α-cristobalite SiO2(101) with 4.9 single silanols per nm², band of the Al-O stretch of OH bonded to Al and Hf (mixed with the Hf-O stretch of OH bonded to Al and Hf; Hf-O stretch of OH bonded to Hf and Si; one mode per cell) at the reacting site after the step Hf-O-H* + AlMe3 → Hf-O-AlMe2* + CH4 (earlier: HfCl4 binds at O-H and loses Cl as HCl, then H2O replaces the grafted group's Cl with OH, releasing HCl (three times)), 1.6 nm² cell by GGA-PBEsol (remark: not checked against measurements; the product may have lower forms; less sure, as it couples to atoms that were held) → infrared band strength per cell for out-of-plane polarisation 0.2 km/mol